Simulation summary

indium gallium arsenide (In5Ga2As7) [Cm], Zn_In (site 4 of 5), 1 in every 15 substituted by HSE06 (remark: doubtful: it includes the strain energy of another functional's geometry) → ΔE_sub 0.79 eV
TaMn4Al3 [P4/mmm], (110) surface, 10.6 Å film by r2SCAN → mean nearest-neighbour distance 2.595 Å, film thickness t from the outermost nuclear positions 9.212 Å, minimum nearest-neighbour distance 2.586 Å